Calculated properties

restructured bare (001) surface of monoclinic HfO$_{2}$ following uptake of 2.8 HBr per nm², periodic surface cell, 1.05 nm² in area by RPBE//r²SCAN+rVV10 => shift of the vacuum level from the unmodified surface (against the potential deep in the slab) 0.24 eV
hydroxylated rutile SnO2(110), with 4.7 terminal OH and 4.7 bridging OH per nm², after replacing 0.8 OH per nm² by F, 1.29 nm² cell by r²SCAN+rVV10 (remark: sensitive to the slab's thickness) => shift of the vacuum level from the unmodified surface (against the potential deep in the slab) 0.16 eV
rearranged form of amorphous Si3N4 with F and NH, after replacing 1.7 N per nm² by 3 F each, periodic surface cell, 1.16 nm² in area by RPBE//r²SCAN+rVV10 (remark: a rebuilt layer, which a real surface needn't reach; one patch of a glass that a learned potential made) => shift of the vacuum level from the unmodified surface (against the potential deep in the slab) 0.01 eV
F-adsorbed Si(100) (θ = 10.2 F/nm², clean starting surface: p(2×2), buckled dimers), periodic surface cell, 1.18 nm² in area by r²SCAN+rVV10 (remark: a rebuilt layer, which a real surface needn't reach; this method missed its lab check on level shifts) => shift of the vacuum level from the unmodified surface (against the potential deep in the slab) 1.25 eV
surface formed by adsorbing HCl on bare MgO(100) at an areal density of 8.5 nm⁻², periodic surface cell, 1.41 nm² in area by HSE06//r²SCAN+rVV10 (remark: a rebuilt layer, which a real surface needn't reach) => shift of the vacuum level from the unmodified surface (against the potential deep in the slab) 2.30 eV
initially bare amorphous InGaZnO4, after replacing 1.7 O per nm² by S, 1.16 nm² cell by RPBE//r²SCAN+rVV10 (remark: one patch of a glass that a learned potential made) => shift of the vacuum level from the unmodified surface (against the potential deep in the slab) 0.10 eV
monolayer MoS2, after replacing 11.5 S per nm² by 2 O each, 1.40 nm² cell by r²SCAN+rVV10 (remark: a rebuilt layer, which a real surface needn't reach) => shift of the vacuum level from the unmodified surface (against the potential deep in the slab) 0.56 eV
hydroxylated bixbyite In$_{2}$O$_{3}$(111) (3.4 bridging OH nm⁻²) after exchange of 3.4 OH nm⁻² for Br, periodic surface cell, 1.78 nm² in area by r²SCAN+rVV10 => shift of the vacuum level from the unmodified surface (against the potential deep in the slab) 1.60 eV
initially bare Si0.5Ge0.5(100), with buckled dimers (p(2×2)), after adsorbing 6.5 HCl per nm², periodic surface cell, 1.23 nm² in area by r²SCAN+rVV10 (remark: a rebuilt layer, which a real surface needn't reach; one random arrangement of the alloy; this method missed its lab check on level shifts) => shift of the vacuum level from the unmodified surface (against the potential deep in the slab) 0.31 eV
initially clean (10$\bar{1}$0) facet of wurtzite-phase ZnO with HF adsorbed to an areal density of 4.5 × 10¹⁴ cm⁻², periodic surface cell, 1.34 nm² in area by r²SCAN+rVV10 (remark: a rebuilt layer, which a real surface needn't reach) => shift of the vacuum level from the unmodified surface (against the potential deep in the slab) 0.81 eV
initially clean InP(110) after adsorption of 2.7 F atoms per nm², periodic surface cell, 1.47 nm² in area by RPBE//r²SCAN+rVV10 (remark: a rebuilt layer, which a real surface needn't reach; r2SCAN+rVV10 missed its lab check on level shifts) => shift of the vacuum level from the unmodified surface (against the potential deep in the slab) -0.02 eV
AlN(0001) with a mixed termination of 75% Al–NH$_{2}$ and 25% Al–NH$_{3}$, after Br replaces 9.0 × 10¹⁴ NH$_{2}$ per cm², periodic surface cell, 1.00 nm² in area by RPBE//r²SCAN+rVV10 (remark: a rebuilt layer, which a real surface needn't reach; the polar slab has an unscreened field) => shift of the vacuum level from the unmodified surface (against the potential deep in the slab) 2.45 eV
initially bare monoclinic ZrO2(-111), after adsorbing 5.3 HBr per nm², 1.33 nm² cell by rev-vdW-DF2//r²SCAN+rVV10 (remark: a rebuilt layer, which a real surface needn't reach) => shift of the vacuum level from the unmodified surface (against the potential deep in the slab) 1.07 eV
GaN(0001) with a mixed termination of 75% Ga–OH and 25% Ga–H$_{2}$O, after Cl replaces 5.7 × 10¹⁴ OH per cm², periodic surface cell, 1.05 nm² in area by r²SCAN+rVV10 (remark: a rebuilt layer, which a real surface needn't reach; the polar slab has an unscreened field; the starting surface has a lower form) => shift of the vacuum level from the unmodified surface (against the potential deep in the slab) 0.86 eV
α-cristobalite SiO$_{2}$(101) (initially 4.9 F/nm²) after 0.6 (O → 2 F) exchanges per nm², periodic surface cell, 1.63 nm² in area by HSE06//r²SCAN+rVV10 => shift of the vacuum level from the unmodified surface (against the potential deep in the slab) 0.04 eV
HBr-adsorbed Ge(100) (θ = 4.7 HBr/nm², clean starting surface: p(2×2), buckled dimers), periodic surface cell, 1.28 nm² in area by HSE06//r²SCAN+rVV10 (remark: a rebuilt layer, which a real surface needn't reach; r2SCAN+rVV10 missed its lab check on level shifts) => shift of the vacuum level from the unmodified surface (against the potential deep in the slab) 0.98 eV